DFT results

| Formula | Space group | System | Method | Calculated VBM–CBM gap [eV] |
|---|---|---|---|---|
| CrRu2Rh6 | C2/m | -1.2% biaxial strain in the (001) plane | HSEsol | 0.00 |
| KBaAs | F-43m, no. 216 | - | DFT-LDA | 0.89 |
| Sc2PSe | Pmmn, no. 59 | ε_biax = +1.5% in the (001) plane | DFT (PBEsol) | 0.00 |
| chlorine (Cl) | Cmce, no. 64 | - | QSGW | 7.43 |
| CaGd3Cd12 | P-6m2, no. 187 | - | hybrid DFT (HSE06) | 0.00 |
| Sc4Bi2SeS | I-4m2 | on the lattice of In4Bi2SeS | DFT (r2SCAN) | 0.00 |
| Cd3STe2 | Imm2, no. 44 | - | DFT (r2SCAN) | 0.98 |
| KAu2P | I-42d, no. 122 | - | B3LYP | 1.91 |
| lanthanum arsenate (LaAsO4) | I41/amd, no. 141 | fixed LaVO4 cell | hybrid DFT (HSE06) | 6.08 |
| ZnSnSSe | P63mc, no. 186 | ε_biax = +1% in the (0001) plane | revM11 | 5.18 |
| CdMg5Se6 | P3m1, no. 156 | - | mBEEF | 2.57 |
| Fr3KBr4 | Cmmm, no. 65 | -3% strain applied along the [010] axis | rSCAN | 4.23 |
| SnGeSi3 | C2/m | - | DFT-LDA | 0.30 |
| In5Al2Sb7 | I-4m2 | on the lattice of Ga5Al2Sb7 | hybrid DFT (HSE06) | 1.13 |
| VPt3 | Pm-3m, no. 221 | ε_biax = +3% in the (001) plane | PBEsol+DMFT | 0.00 |
| NpSi3 | P4/mmm | +1.6% biaxial strain in the (001) plane | PBEsol+SOC | 0.00 |